Calculated properties

With r2SCAN+rVV10//rev-vdW-DF2, we obtain for CF$_3$C(O)CO(ads) on Rh(211) (remark: the same calculation in rev-vdW-DF2 missed its lab check; the slab's lower magnetic state isn't used) a formation energy relative to H$_2$O(g), CH$_4$(g), HF(g) and H$_2$(g) of 5.31 eV.
With HSE, we obtain for Fe on Hf's site in monoclinic HfO2 (P21/c) (charge +2, spin 3, about C1 symmetry, nucleus: O with 1 Fe at 1.95 Å and 3 Hf at 2.24 to 2.64 Å, 1.95 Å from the atom with the most spin) (remark: a lower, rearranged state exists) a ¹⁷O isotropic hyperfine coupling constant of -6.82 MHz, a ¹⁷O dipolar hyperfine coupling T (A∥ = a$_{iso}$ + 2T) of -3.18 MHz, a quadrupolar coupling constant χ of oxygen-17 of -3.46 MHz, an asymmetry of the EFG tensor of 0.82, a spin density integrated over the atom's Voronoi cell of 0.138 electrons and a site-projected net spin of s character (PAW sphere) of 0.005 electrons.
Calculations on the bond scission of adsorbed CH$_2$ that gives CH* and H* on ruthenium (10$\bar{1}$5) with r2SCAN+rVV10//rev-vdW-DF2 (remark: not checked against measurements) yield a reaction energy E$_{rxn}$, non-interacting separate adsorbates of -0.65 eV.
With HSE, we obtain for Ti_Zn with added H near the a-Al$_2$O$_3$/a-InGaZn$_4$O$_7$ interface (in the amorphous InGaZn$_4$O$_7$, 2.3 Å away from interface 1) (remark: one site in one model; shallow levels aren't counted; includes a wider rearrangement of the stack) a q for E$_{VBM}$ ≤ E$_F$ ≤ E$_{CBM}$ in a-InGaZn$_4$O$_7$ of 3 e.
With rev-vdW-DF2, we obtain for the MgO(100)-supported Pt_4 cluster (bare support) (minimum-energy configuration found, non-reacted with the surface) (remark: the same calculation in r2SCAN+rVV10 missed its lab check) a −E$_{form}$ per atom of the adsorbed cluster, relative to isolated adatoms (positive = stable) of 1.15 eV, a reaction energy for cluster(N) → cluster(N−1) + isolated adatom, all adsorbed of 1.78 eV, a formation energy per atom with respect to bulk metal of 2.10 eV and a splitting energy into 2-atom + 2-atom adsorbed clusters of 2.95 eV.
Calculations on H$_2$* ⟶ 2 H* on NiSi$_2$(111) with Si termination with optB88-vdW//rev-vdW-DF2 (remark: the same calculation in rev-vdW-DF2 missed its lab check) yield an activation barrier relative to the adsorbed reactant of 0.83 eV and an E$_a$,app (from the gas-phase reactant) of 0.76 eV.
Calculations on Mg at the Σ9 (221)[1-10] symmetric tilt grain boundary in fcc Cu (substituting for Cu, 1.3 solute atoms per nm²) with r²SCAN yield a shortest Mg–Cu interatomic distance of 2.42 Å, a Bader charge on the magnesium solute of 1.59 e and an increase in normal expansion over the pure, solute-free grain boundary of 0.03 Å.
Calculations on zinc on the tin site in cassiterite (SnO$_2$) with HSE (remark: this charge state isn't settled) yield a nearest-neighbour Zn–O distance, charge state +2 of 1.87 Å and a magnitude of the Zn displacement from its lattice site for defect charge +2 of 0.83 Å.